| formula | case | method | remark | log10 of the forward rate coefficient in s⁻¹ at 200 °C | log10 of the forward rate coefficient in s⁻¹ at 300 °C | log10 of the forward rate coefficient in s⁻¹ at 400 °C | log10 of the reverse rate coefficient in s⁻¹ per surface site at 300 °C, for unit coverages of the reacting species |
|---|---|---|---|---|---|---|---|
| the reaction Ru(acac)2* → Ru(acac)* + acac* on Ru(0001) | acac: acetylacetonate | harmonic transition-state theory on RPBE//rev-vdW-DF2 | - | 8.4 | 9.3 | 9.9 | -1.7 |
| the reaction CH2C(C)CH* → CHC(C)CH* + H* on Mo(111) | - | harmonic transition-state theory on rev-vdW-DF2 | this method missed its lab check on barriers | 5.9 | 7.2 | 8.0 | 4.5 |